First-principles data

We ran r2SCAN-D4//PBE0-D3(BJ) on the gas-phase reaction [Al(NEt2)3]2 → 2 Al(NEt2)3 (remark: not checked against measurements) and found that its dissociation enthalpy at 298 K is 181.1 kJ/mol.
We ran r2SCAN-D4//PBE0-D3(BJ) on the gas-phase reaction [Zn(NiPr2)2]2 → 2 Zn(NiPr2)2 (remark: not checked against measurements) and found that its dissociation enthalpy at 298 K is 67.4 kJ/mol.
When the gas-phase reaction [AlH2Br]2 → 2 AlH2Br is calculated with ωB97M-V//PBE0-D3(BJ) (remark: not checked against measurements), the dissociation enthalpy at 298 K is 120.5 kJ/mol, the Gibbs energy of reaction at 298 K and 1 bar is 75 kJ/mol, the Gibbs energy of reaction at 500 K and 1 bar is 44 kJ/mol and the Gibbs energy of reaction at 700 K and 1 bar is 13 kJ/mol.
When the gas-phase reaction Ti2Cl8 → 2 TiCl4 is calculated with r2SCAN+rVV10//PBE0-D3(BJ) (remark: not checked against measurements), the dissociation enthalpy at 298 K is 8.5 kJ/mol.
When the gas-phase reaction [Al(OH)3]2 → 2 Al(OH)3 is calculated with ωB97M-V//PBE0-D3(BJ) (remark: not checked against measurements), the dissociation enthalpy at 298 K is 239.9 kJ/mol, the Gibbs energy of reaction at 298 K and 1 bar is 191 kJ/mol, the Gibbs energy of reaction at 500 K and 1 bar is 157 kJ/mol and the Gibbs energy of reaction at 700 K and 1 bar is 123 kJ/mol.
We ran r2SCAN-D4//PBE0-D3(BJ) on the gas-phase reaction [BCl2(OEt)]2 → 2 BCl2(OEt) (remark: not checked against measurements) and found that its dissociation enthalpy at 298 K is 34.7 kJ/mol.
When the gas-phase reaction [GaH2(OEt)]2 → 2 GaH2(OEt) is calculated with ωB97M(2)//PBE0-D3(BJ) (remark: not checked against measurements), the dissociation enthalpy at 298 K is 193.5 kJ/mol.
When the gas-phase reaction [NbI5]2 → 2 NbI5 is calculated with PBE0-D3(BJ) (remark: not checked against measurements), the dissociation enthalpy at 298 K is 74.3 kJ/mol and the reaction entropy at 298 K and 1 bar is 205 J/(mol K).